compound & case & method & remark & log10 of the surface-defect hopping diffusivity in cm²/s at 300 °C, transverse to [010] \\
\hline
the Si adatom on Si-terminated C11b WSi2(101) & ideal cut, lowest-energy termination & r²SCAN + transition-state theory with r²SCAN vibrations & this method missed its lab check on pure metals' adatoms; this ideal face wouldn't be stable in equilibrium & -7.1 \\